{"formula": "Ag2Cd", "sg": "Immm", "case": "(1 1 0)-oriented surface, film thickness 9.8 Å", "xc": "PBEsol", "remark": "doubtful: it includes the strain energy of another functional's geometry", "surface formation energy [J/m²]": 0.90}
{"formula": "IrCo2Ag", "sg": "Pmmm", "case": "(110) surface, 8.5 Å film", "xc": "PBE", "net magnetization [μ_B/atom]": 1.01}
{"formula": "zinc-blende CdTe", "sg": "F-43m", "case": "(110) surface, 11.3 Å film", "xc": "PBE", "surface formation energy [J/m²]": 0.21}
{"formula": "Mg2SSe", "sg": "R3m", "case": "(11-20)-oriented surface, film thickness 6.2 Å", "xc": "r²SCAN", "E_vac − E_VBM [eV]": 6.19}
{"formula": "zinc blende NbN", "sg": "F-43m", "case": "(1 1 0)-oriented surface, film thickness 10.1 Å", "xc": "PBE", "DOS within ~0.2 eV of EF [states/eV per atom]": 0.611}
{"formula": "HfGeSi2O8", "sg": "Pmmm", "xc": "MACE-MPA-0 (machine-learned potential)", "remark": "doubtful: the cell and its end members may not have kept one structure", "mixing energy relative to GeSiO4 and HfSiO4 in the Pmmm structure [meV atom⁻¹]": 23.01}
{"formula": "In3NPAs", "sg": "P3m1", "case": "(11-20)-oriented surface, film thickness 6.0 Å", "xc": "r²SCAN", "surface formation energy [J/m²]": 0.58}
{"formula": "Ga3PAs2", "sg": "Imm2", "xc": "PBE+D3", "calculated lowest direct band-gap energy E_dir [eV]": 0.688}
{"formula": "rutile-type IrO2", "case": "(1 0 0)-oriented surface, film thickness 9.0 Å", "xc": "PBEsol", "electron work function [eV]": 6.29}
{"formula": "Mg2Pt3O8", "sg": "R-3m", "xc": "PBEsol", "calculated largest gap near EF [eV]": 1.697, "calculated HOMO-LUMO gap [eV]": 1.697}
{"formula": "W", "sg": "Im-3m", "case": "(110) surface, 4.5 Å film", "xc": "PBE", "DOS within ~0.2 eV of EF [states/eV per atom]": 0.978}
{"formula": "L10 PtPd", "case": "(001) biaxial strain, ε∥ = -0.75%", "xc": "PBE", "remark": "doubtful", "DOS within ~0.4 eV of EF [states/eV per atom]": 1.558}
{"formula": "Al2SbAs", "sg": "P-4m2", "xc": "PET-MAD-S 1.6 (machine-learned potential)", "volume [Å³/atom]": 26.1}
{"formula": "Ga2InPAs2", "sg": "I-4m2", "xc": "PET-OMAD-S (machine-learned potential)", "formation enthalpy [eV per atom]": -0.27}
{"formula": "Zr2Ni", "sg": "I4/mcm", "case": "(101) surface, 8.0 Å film", "xc": "r²SCAN", "DOS within ~0.2 eV of EF [states/eV per atom]": 1.097}
{"formula": "Mg4AsBr3Cl2", "sg": "P-62m", "case": "Cu substituting for Mg (Cu_Mg) (next to 2 As and 3 Br), x_Cu = 12.5%", "xc": "HSE06", "calculated HOMO-LUMO gap [eV]": 1.245, "max. atomic spin moment ms [μ_B]": 0.369}
{"formula": "Pd2Ni3", "sg": "I4/mmm", "case": "(1 1 0)-oriented surface, film thickness 7.6 Å", "xc": "PBE", "surface formation energy [J/m²]": 1.71}
{"formula": "W2CoPtP2", "sg": "Pmn2_1", "case": "(1 0 0)-oriented surface, film thickness 4.0 Å", "xc": "PBEsol", "remark": "doubtful: it includes the strain energy of another functional's geometry", "surface formation energy [J/m²]": 2.19}
{"formula": "GeSi3", "sg": "P-4m2", "case": "neutral vacant Ge site (Va_Ge), in the silicon-rich limit, using a cell of 64 atoms", "xc": "PBEsol", "defect formation energy [eV]": 3.46}
{"formula": "HfMoN2", "sg": "P-6m2", "xc": "PET-OMAD-S (machine-learned potential)", "elastic constant C44 [GPa]": 56.98, "νH": 0.364, "longitudinal wave speed cL in a polycrystal [km/s]": 5.746, "transverse elastic wave velocity in the polycrystal [km/s]": 2.653, "θD from elastic constants [K]": 385.0}
{"formula": "B20-type RhGe", "case": "(0 0 1)-oriented surface, film thickness 9.7 Å", "xc": "PBEsol", "electron work function [eV]": 4.57}
{"formula": "HfZrSi2O8", "sg": "I-4m2", "case": "Sb substituting for Si (Sb_Si) (site 2 of 2), x_Sb = 25%", "xc": "PBEsol", "remark": "doubtful", "total spin magnetic moment of the cell [μ_B]": 0.500, "max. atomic spin moment ms [μ_B]": 0.119}
{"formula": "ScBiSb2Se3Te3", "sg": "Pm", "xc": "r2SCAN0", "remark": "doubtful: it includes the strain energy of another functional's geometry", "mixing energy relative to Bi2Sb2Se3Te3 and Sc2Sb2Se3Te3 in the Pm structure [meV atom⁻¹]": -0.721}
{"formula": "MgZn2Te3", "sg": "Imm2", "case": "(1 0 0)-oriented surface, film thickness 6.5 Å", "xc": "PBEsol", "CBM depth below vacuum [eV]": 3.66}
{"formula": "Cu5Zn2", "sg": "R-3m", "case": "(11-20)-oriented surface, film thickness 5.3 Å", "xc": "r²SCAN", "calculated electronic band gap [eV]": 0.00}
{"formula": "ScSbSe2Te", "sg": "R3m", "case": "nanosheet, 1 layer thick", "xc": "PBE+D3(BJ)", "remark": "doubtful", "E_vac − E_VBM [eV]": 5.98}
{"formula": "TaWMo2Ge4Si4", "sg": "Imm2", "xc": "r²SCAN", "DOS within ~0.4 eV of EF [states/eV per atom]": 0.272}
{"formula": "CsNaH2O2", "sg": "Pm", "xc": "PBE", "volume [Å³/atom]": 19.0}
{"formula": "CaH4CdO4", "sg": "P2/m", "case": "nanosheet, 1 layer thick", "xc": "PBE+D3(BJ)", "distance between the outermost atomic planes [Å]": 4.214, "unit-cell parameter a [Å]": 3.580, "cell length b [Å]": 6.146}
{"formula": "In4Se3S", "sg": "P3m1", "xc": "PBE+D3(BJ)", "unit-cell parameter a [Å]": 3.998, "lattice constant c [Å]": 16.48}
{"formula": "AlAs", "case": "(1 1 0)-oriented surface, film thickness 14.2 Å", "xc": "PBE", "surface formation energy [J/m²]": 0.71}
{"formula": "CaMgC4", "sg": "Cm", "case": "neutral interstitial Mg (Mg_i), 24-atom simulation cell, with respect to the elemental phases", "xc": "r²SCAN", "remark": "doubtful: it includes the strain energy of another functional's geometry", "defect formation energy [eV]": 1.63}